a-In-Zn-O (In:Zn = 5:1) containing an O_i defect, at a site where it rests at charge 0 as a peroxide ion, with O bonded to In at 2.31 Å, In at 2.36 Å, In at 2.42 Å, and O bonded to Zn at 2.06 Å, In at 2.20 Å, In at 2.39 Å, Fermi level at the conduction band minimum, against ½O2 by r²SCAN (remark: a learned potential made the glass; not checked against measurements, and a related check on crystals missed; one site in one model) => E^f (q = 0) 0.39 eV, E^f (q = -2) -0.01 eV
Ta(NH2)Cp(CO) adsorbed on N-terminated ε-TaN(10-11) by rev-vdW-DF2 (remark: this method missed its lab check) => reaction energy of formation from solid tantalum and the gases CH4, H2O, NH3 and H2 2.35 eV
C(C)CHCHCHCH ring adsorbed on Mo(110) by optB88-vdW//rev-vdW-DF2 (remark: the same calculation in rev-vdW-DF2 missed its lab check) => formation energy (reference species: CH4(g), H2(g)) 5.07 eV
interstitial H near the Si3N4/GaN interfaces on both polar faces, 0.2 Å into the amorphous Si3N4 from interface 2, the N face, (000-1), of GaN against Si3N4, bonded to 1 N at charge +1, bonded to 1 N at charge -1, Fermi level at the VBM of GaN, against H2 molecules by HSE (remark: one site in one model; not checked against measurements) => defect formation energy E_f for q = +1 -3.28 eV